Computed values

Task: estimate the rev-vdW-DF2 result for Si(CH₃)₃(OC(CF₃)(CHC(CF₃)(O)))* → Si(CH₃)₂(OC(CF₃)(CHC(CF₃)(O)))* + CH₃* on the Ru(0001) surface.
Answer: Si-C bond length in the transition state (breaking bond) 2.01 Å, transition-state imaginary-mode wavenumber with immobile slab atoms, sign dropped 192 cm⁻¹, net Bader charge of the adsorbate at the transition state -1.06 e and ZPE difference between transition state and initial state -0.04 eV

Task: estimate the rev-vdW-DF2 result for the reaction cyclo[CH(SiI3)CHCHCHCH]* → (Cp)* + SiI3* on Ni-terminated δ-Ni2Si(100) (axes b < a < c).
Answer: Si-C bond length in the transition state (breaking bond) 2.56 Å, transition-state imaginary-mode wavenumber with immobile slab atoms, sign dropped 73 cm⁻¹, net Bader charge of the adsorbate at the transition state -0.45 e and ZPE difference between transition state and initial state -0.05 eV

Task: estimate the rev-vdW-DF2 result for the reaction cyclo[CH(Si)CHCHCHCH]* → (Cp)* + Si* on Si-terminated NbSi2(10-12) (remark: the barrier may be too low, as DFT didn't follow the whole path).
Answer: Si-C bond length in the transition state (breaking bond) 2.34 Å, transition-state imaginary-mode wavenumber with immobile slab atoms, sign dropped 138 cm⁻¹, net Bader charge of the adsorbate at the transition state -0.82 e and ZPE difference between transition state and initial state -0.05 eV

Task: estimate the rev-vdW-DF2 result for the reaction [CH3][N]1[SiH]2[N]([CH3])[C]12[CH3]* → cyclo[C(CH3)N(CH3)SiHN(CH3)]* on Ir(111) (remark: it probably has a faster way to split; further bonds break past the saddle).
Answer: Si-C bond length in the transition state (breaking bond) 2.57 Å, transition-state imaginary-mode wavenumber with immobile slab atoms, sign dropped 124 cm⁻¹, net Bader charge of the adsorbate at the transition state 0.69 e and ZPE difference between transition state and initial state 0.02 eV

Q: What does rev-vdW-DF2 give for cyclo[CH(SiI₃)CHCHCHCH]* → Cp(ads) + SiI₃* on the Co/Si-terminated (100) surface of CoSi?
A: The Si-C bond length in the transition state (breaking bond) is 2.41 Å, the transition-state imaginary-mode wavenumber with immobile slab atoms, sign dropped is 108 cm⁻¹, the net Bader charge of the adsorbate at the transition state is -0.47 e and the ZPE difference between transition state and initial state is -0.05 eV.

Task: estimate the rev-vdW-DF2 result for the reaction cyclo[CH(Si)CHCHCHCH]* → (Cp)* + Si* on Si-terminated CoSi2(111).
Answer: Si-C bond length in the transition state (breaking bond) 2.50 Å, transition-state imaginary-mode wavenumber with immobile slab atoms, sign dropped 42 cm⁻¹, net Bader charge of the adsorbate at the transition state -0.21 e and ZPE difference between transition state and initial state -0.04 eV

Task: estimate the rev-vdW-DF2 result for the reaction cyclo[CH(SiCl)CHCHCHCH]* → (Cp)* + SiCl* on Si-terminated NiSi2(111).
Answer: Si-C bond length in the transition state (breaking bond) 2.15 Å, transition-state imaginary-mode wavenumber with immobile slab atoms, sign dropped 90 cm⁻¹, net Bader charge of the adsorbate at the transition state -0.20 e and ZPE difference between transition state and initial state -0.04 eV

Q: What does rev-vdW-DF2 give for Si(CH₃)₂(CHCH₂)* dissociation into Si(CH₃)(CHCH₂)* and CH₃* on the Al-terminated θ-CuAl₂(001) surface?
A: The Si-C bond length in the transition state (breaking bond) is 2.65 Å, the transition-state imaginary-mode wavenumber with immobile slab atoms, sign dropped is 141 cm⁻¹, the net Bader charge of the adsorbate at the transition state is -2.23 e and the ZPE difference between transition state and initial state is -0.06 eV.

Q: What does rev-vdW-DF2 give for the reaction Si(CH3)2* → SiCH3* + CH3* on Cu(111)?
A: The Si-C bond length in the transition state (breaking bond) is 2.76 Å, the transition-state imaginary-mode wavenumber with immobile slab atoms, sign dropped is 118 cm⁻¹, the net Bader charge of the adsorbate at the transition state is 0.21 e and the ZPE difference between transition state and initial state is -0.02 eV.

Q: What does rev-vdW-DF2 give for the formation of C5H5* and SiI₂* from cyclo[CH(SiI₂)CHCHCHCH]* on IrSi(011) with Si termination (lattice constants b < a < c)?
A: The Si-C bond length in the transition state (breaking bond) is 2.21 Å, the transition-state imaginary-mode wavenumber with immobile slab atoms, sign dropped is 151 cm⁻¹, the net Bader charge of the adsorbate at the transition state is -0.60 e and the ZPE difference between transition state and initial state is -0.06 eV.

Q: What does rev-vdW-DF2 give for the reaction cyclo[CH(SiCl2)CHCHCHCH]* → (Cp)* + SiCl2* on Ni/Si-terminated NiSi(111) (remark: the barrier may be too low, as DFT didn't follow the whole path)?
A: The Si-C bond length in the transition state (breaking bond) is 2.60 Å, the transition-state imaginary-mode wavenumber with immobile slab atoms, sign dropped is 21 cm⁻¹, the net Bader charge of the adsorbate at the transition state is -1.50 e and the ZPE difference between transition state and initial state is 0.01 eV.

Task: estimate the rev-vdW-DF2 result for cyclo[CH(SiCl)CHCHCHCH]* dissociation to (Cp)* and SiCl* over Si-terminated C49 TiSi₂(021) (indexed with a < c < b).
Answer: Si-C bond length in the transition state (breaking bond) 2.43 Å, transition-state imaginary-mode wavenumber with immobile slab atoms, sign dropped 132 cm⁻¹, net Bader charge of the adsorbate at the transition state -0.56 e and ZPE difference between transition state and initial state -0.04 eV